Q: What does mBEEF give for In2AlGa5Sb2As6 (Fmm2)?
A: The directionally averaged hole effective mass (harmonic mean) is 0.067 m₀ and the mixing energy relative to InAl3SbAs3 and InGa3SbAs3 in the Pmm2 structure is 4.800 meV per atom.

Task: estimate the TASK result for a sheet of LaH2Cl (R-3m) (1 layer).
Answer: directionally averaged hole effective mass (harmonic mean) 0.351 m₀

Q: What does hybrid DFT (HSE06) give for YNa3Cl6 (R-3, rhombohedral)?
A: The directionally averaged hole effective mass (harmonic mean) is 3.253 m₀.

Q: What does TM give for TaBaSbO6 (P312, trigonal)?
A: The directionally averaged hole effective mass (harmonic mean) is 2.295 m₀ and the mixing energy relative to BaTa2O6 and BaSb2O6 in the P-31m structure is 33.74 meV per atom.